Simulation summary

| compound | system | functional | result |
|---|---|---|---|
| entrance-channel complex of the gas-phase IrCl3 + H2O2 → Ir(OOH)Cl2 + HCl protolysis | triplet spin state | ωB97X-D3(BJ) | d(Ir–Cl) for the bond broken by the reaction 2.26 Å; Ir-Cl Mayer bond order (bond broken by the reaction) 0.89; d(H–O) for the bond broken by the reaction 0.99 Å; H-O Mayer bond order (bond broken by the reaction) 0.91; iridium–oxygen distance for the bond that the reaction forms 2.09 Å; bond order (Mayer) of the Ir–O bond formed on going from reactants to products 0.45 |
| the product complex of the gas-phase ligand exchange IrCl3 + AlI3 → IrCl2I + AlClI2 | triplet | ωB97X-D3(BJ) | d(Ir–Cl) for the bond broken by the reaction 4.82 Å; Ir-Cl Mayer bond order (bond broken by the reaction) 0.00; d(Al–I) for the bond broken by the reaction 4.79 Å; Al-I Mayer bond order (bond broken by the reaction) 0.02; iridium–iodine distance for the bond that the reaction forms 2.51 Å; bond order (Mayer) of the Ir–I bond formed on going from reactants to products 1.15 |
| saddle point for the gas-phase IrCl3 + SiH2Cl2 → IrHCl2 + SiHCl3 ligand-exchange reaction | on the triplet potential energy surface, elementary step 2 of 2 | ωB97X-D3(BJ) | d(Ir–Cl) for the bond broken by the reaction 2.38 Å; Ir-Cl Mayer bond order (bond broken by the reaction) 0.57; d(Si–H) for the bond broken by the reaction 3.26 Å; Si-H Mayer bond order (bond broken by the reaction) 0.00; iridium–hydrogen distance for the bond that the reaction forms 1.59 Å; bond order (Mayer) of the Ir–H bond formed on going from reactants to products 0.86 |